Computed values

We ran hybrid DFT (HSE06) on monoclinic TaSc₂BC (C2) and found that its formation energy from the elements is -0.52 eV atom⁻¹.